r2SCAN run on Y-Rh-Be compound YRh4Be6 in P-6m2, No. 187 finished: magnetization M = 0.00 Bohr magnetons per atom
r²SCAN+rVV10 run on LaLuW2N6 in Pc finished: magnetization M = 0.00 Bohr magnetons per atom
r²SCAN+rVV10 run on I2Pb3Te2 in R-3m, No. 166 finished: magnetization M = 0.00 Bohr magnetons per atom
rev-vdW-DF2 run on GeO3Sn in R-3, No. 148 finished: magnetization M = 0.00 Bohr magnetons per atom
PBEsol run on NaHg in Cmmm finished: magnetization M = 0.00 Bohr magnetons per atom
r²SCAN+D4 run on ZrCl4 in P2/c finished: magnetization M = 0.00 Bohr magnetons per atom
PBEsol run on Zr2NbCN2 in P3m1 finished: magnetization M = 0.00 Bohr magnetons per atom
PBEsol run on Mg4Hg3P2 (magnesium mercury phosphide) in P-3m1, No. 164 finished: magnetization M = 0.00 Bohr magnetons per atom